According to r2SCAN, a Ga atom (bonded to 4 O at 1.85 to 1.93 Å) in a-Ga-Zn-O (cation ratio Ga:Zn = 2:1) (defect-free, quenched sample 4) (remark: such values missed their lab check; a learned potential made the glass) has a ⁷¹Ga quadrupolar coupling constant C_Q of 13.5 MHz and an EFG asymmetry parameter η of 0.64.
At the DD-PBE0 on HSE06 geometries level, the sodium-aluminum pair (Na<sub>i</sub>–Al<sub>Si</sub>) in α-quartz SiO<sub>2</sub> (space group P3<sub>2</sub>21) (charge +1, spin 1/2, about C1 symmetry, nucleus: Si with 4 O at 1.59 to 1.68 Å, 1.68 Å from the atom with the most spin) (remark: HSE06, which gave the structure, may spread the hole too far; the isotropic part lacks core polarization) shows an isotropic ²⁹Si hyperfine parameter A<sub>iso</sub> of 28.4 MHz and a silicon-29 dipolar hyperfine coupling constant (A∥ − A<sub>iso</sub>)/2 of -0.65 MHz.